First-principles data

ZrSeTe, neutral Va_Te in a sheet, 48-atom cell | GGA-PBEsol (remark: doubtful) | work function: 4.89 eV
HfNAt, P_N in a sheet, 1 in 8 | GGA-PBEsol (remark: doubtful) | electron affinity: 4.11 eV